Computed values

VNbO4 (space group #119) was studied in PET-OMat-S (machine-learned potential), where its ΔE relative to P-421m equals 22.65 meV/atom.